First-principles data

Ba2SiS4 (Pnma)
functional: r²SCAN+rVV10
theoretical smallest valence-to-conduction band separation at the same k-point: 3.51 eV

Sr2BN2I (P-6m2)
functional: HSE06
theoretical smallest valence-to-conduction band separation at the same k-point: 4.11 eV

Be2AlCN (R3m)
functional: HSE06
theoretical smallest valence-to-conduction band separation at the same k-point: 3.27 eV

KTl2Ag3S3 (P4/nmm)
functional: HSE06
theoretical smallest valence-to-conduction band separation at the same k-point: 1.52 eV

molybdomenite (PbSeO3)
functional: HSE06
theoretical smallest valence-to-conduction band separation at the same k-point: 4.17 eV
experiment: band gap = 3.17 eV

NaCu2VSe4 (P-42m)
functional: HSE06
theoretical smallest valence-to-conduction band separation at the same k-point: 1.87 eV

MoSCl (F-43m)
functional: HSE06+D3
theoretical smallest valence-to-conduction band separation at the same k-point: 1.91 eV
mass per unit volume: 5.01 g/cm3
decomposition energy ΔEd (compound minus competing phases): -25 meV per atom

Cs3YBr6 (P21/c)
functional: HSE06
theoretical smallest valence-to-conduction band separation at the same k-point: 5.84 eV